gaseous SnOCl, name: chlorooxotin by ωB97M-V//ωB97X-D3(BJ) → change in the cation's energy on relaxing from the neutral's geometry (the cation is rearranged) -1.63 eV, change in the anion's energy on relaxing from the neutral's geometry -0.46 eV
gaseous SiMe2(SMe), name: (methanethiolato)dimethylsilicon by ωB97M-V//ωB97X-D3(BJ) → change in the cation's energy on relaxing from the neutral's geometry -1.09 eV, change in the anion's energy on relaxing from the neutral's geometry -0.68 eV
gaseous WF4, name: tungsten tetrafluoride by ωB97M-V//ωB97X-D3(BJ) → change in the cation's energy on relaxing from the neutral's geometry -0.99 eV, change in the anion's energy on relaxing from the neutral's geometry -0.59 eV
gaseous B(allyl)Cl2, name: (allyl)dichloroborane by ωB97M-V//ωB97X-D3(BJ) → change in the cation's energy on relaxing from the neutral's geometry -0.45 eV
gaseous SiMe3(NCO), name: (isocyanato)trimethylsilane by ωB97M-V//ωB97X-D3(BJ) → change in the cation's energy on relaxing from the neutral's geometry -0.59 eV
gaseous GaCl(NH2)2, name: diamidochlorogallium by ωB97M-V//ωB97X-D3(BJ) → change in the cation's energy on relaxing from the neutral's geometry -0.37 eV
gaseous CuCl(CNMe), name: chloro(methyl isocyanide)copper by ωB97M-V//ωB97X-D3(BJ) → change in the cation's energy on relaxing from the neutral's geometry -0.11 eV
gaseous RuF2(CO)2, name: dicarbonyldifluororuthenium by ωB97M-V//ωB97X-D3(BJ) (remark: a ground state's spin is unsure) → change in the cation's energy on relaxing from the neutral's geometry -1.18 eV, change in the anion's energy on relaxing from the neutral's geometry -1.48 eV
gaseous BF3(SMe2), name: (dimethyl sulfide)trifluoroboron by ωB97M-V//ωB97X-D3(BJ) → change in the cation's energy on relaxing from the neutral's geometry (the cation is in loosely held pieces) -1.57 eV
gaseous CrO2H2, name: dihydridodioxochromium by ωB97M-V//ωB97X-D3(BJ) → change in the cation's energy on relaxing from the neutral's geometry (the cation is rearranged) -4.41 eV, change in the anion's energy on relaxing from the neutral's geometry -0.53 eV
gaseous ReOCl2, name: dichlorooxorhenium by ωB97M-V//ωB97X-D3(BJ) (remark: a ground state's spin is unsure) → change in the cation's energy on relaxing from the neutral's geometry -0.05 eV
gaseous HCOCl, name: formyl chloride by ωB97M-V//ωB97X-D3(BJ) → change in the cation's energy on relaxing from the neutral's geometry -0.19 eV
gaseous Hf(EtCp)(NMe2)2, name: bis(dimethylamido)(ethylcyclopentadienyl)hafnium by ωB97M-V//ωB97X-D3(BJ) → change in the cation's energy on relaxing from the neutral's geometry (the cation is rearranged) -0.50 eV
gaseous ZrCl2(NH2), name: amidodichlorozirconium by ωB97M-V//ωB97X-D3(BJ) → change in the cation's energy on relaxing from the neutral's geometry -0.17 eV, change in the anion's energy on relaxing from the neutral's geometry -0.12 eV
gaseous MoS, name: molybdenum monosulfide by ωB97M-V//ωB97X-D3(BJ) (remark: spin-contaminated) → change in the cation's energy on relaxing from the neutral's geometry -0.05 eV
gaseous SiClBrI2, name: bromochlorodiiodosilane by ωB97M-V//ωB97X-D3(BJ) → change in the cation's energy on relaxing from the neutral's geometry (the cation is rearranged) -0.49 eV, change in the anion's energy on relaxing from the neutral's geometry -1.17 eV
gaseous RuBr2(CO), name: dibromo(carbonyl)ruthenium by ωB97M-V//ωB97X-D3(BJ) (remark: a ground state's spin is unsure) → change in the cation's energy on relaxing from the neutral's geometry -0.27 eV
gaseous ZrCl2(OtBu), name: (tert-butoxo)dichlorozirconium by ωB97M-V//ωB97X-D3(BJ) → change in the cation's energy on relaxing from the neutral's geometry -0.27 eV, change in the anion's energy on relaxing from the neutral's geometry -0.08 eV
gaseous MoO(OH)2, name: dihydroxooxomolybdenum by ωB97M-V//ωB97X-D3(BJ) (remark: a ground state's spin is unsure) → change in the cation's energy on relaxing from the neutral's geometry -0.68 eV, change in the anion's energy on relaxing from the neutral's geometry -0.26 eV
gaseous RuO(OH)2, name: dihydroxooxoruthenium by ωB97M-V//ωB97X-D3(BJ) (remark: a ground state's spin is unsure) → change in the cation's energy on relaxing from the neutral's geometry -0.35 eV, change in the anion's energy on relaxing from the neutral's geometry -0.17 eV
gaseous AlMe2, name: dimethylaluminium by ωB97M-V//ωB97X-D3(BJ) → change in the cation's energy on relaxing from the neutral's geometry -0.90 eV, change in the anion's energy on relaxing from the neutral's geometry -0.25 eV
gaseous Cu(dmap), name: (1-dimethylamino-2-propoxo)copper by ωB97M-V//ωB97X-D3(BJ) → change in the cation's energy on relaxing from the neutral's geometry -0.30 eV, change in the anion's energy on relaxing from the neutral's geometry -0.22 eV
gaseous In(OH), name: hydroxoindium by ωB97M-V//ωB97X-D3(BJ) → change in the cation's energy on relaxing from the neutral's geometry -0.06 eV
gaseous SiHClBr, name: bromochlorosilyl radical by ωB97M-V//ωB97X-D3(BJ) → change in the cation's energy on relaxing from the neutral's geometry -1.11 eV, change in the anion's energy on relaxing from the neutral's geometry -0.89 eV